First-principles data

gas-phase dissociation AlMe2(iPr-amd)⁺ → AlMe2⁺ + iPr-amd, iPr-amd: N,N'-diisopropylacetamidinato by ωB97M-V//ωB97X-D3(BJ) (remark: not checked against measurements) → D(0 K) 3.81 eV
the gas-phase dissociation SeMe(NEt2)⁻ (in loosely held pieces) → Se(NEt2)⁻ + CH3 by ωB97M-V//ωB97X-D3(BJ) (remark: not checked against measurements) → D(0 K) 0.89 eV
gas-phase dissociation Ti(CH2tBu)Cl3⁻ → Ti(CH2tBu)Cl2 + Cl⁻ by ωB97M-V//ωB97X-D3(BJ) (remark: not checked against measurements) → D(0 K) 2.96 eV
the gas-phase dissociation NbCl5(py)⁺ → NbCl5 + pyridine⁺, py: pyridine by ωB97M-V//ωB97X-D3(BJ) (remark: not checked against measurements) → D(0 K) 0.87 eV
gas-phase dissociation GaMe3(thf)⁺ → GaMe2(thf) + CH3⁺, thf: tetrahydrofuran by ωB97M-V//ωB97X-D3(BJ) (remark: not checked against measurements) → D(0 K) 5.53 eV
gas-phase dissociation MgCp(CF3)⁺ → Mg(CF3)⁺ + Cp by ωB97M-V//ωB97X-D3(BJ) (remark: not checked against measurements) → D(0 K) 2.21 eV
gas-phase dissociation RhCp(CO)(thf)⁺ → RhCp(thf) + CO⁺, thf: tetrahydrofuran by ωB97M-V//ωB97X-D3(BJ) (remark: not checked against measurements) → D(0 K) 10.20 eV
gas-phase dissociation MoO2(NH2)(iPr-amd)⁺ → MoO2(iPr-amd) + NH2⁺, iPr-amd: N,N'-diisopropylacetamidinato by ωB97M-V//ωB97X-D3(BJ) (remark: not checked against measurements) → D(0 K) 6.11 eV